{"compound": "electron-impact dissociative attachment of OsOF4 gas forming OsOF3 and F⁻", "method": "PBE0-D3(BJ)//ωB97X-D3(BJ)", "remark": "not checked against measurements", "reaction threshold energy from thermochemistry at 0 K [eV]": 0.43}
{"compound": "InGaZnO4", "space_group": "No. 10", "system": "interstitial Na (Na_i) diffusion, with its cations ordered, path: the lowest for long-range travel along one line, charge +1", "method": "hybrid DFT (HSE06)", "remark": "a rival form or path lies close; not checked against measurements", "migration volume (positive if pressure raises the barrier) [Å3]": 6.3, "strain derivative of the migration barrier for biaxial strain in the (001) plane (tensile positive) [meV/%]": 50, "dE_m/dε (uniaxial stress ∥ [100], tensile ε > 0) [meV/%]": -36}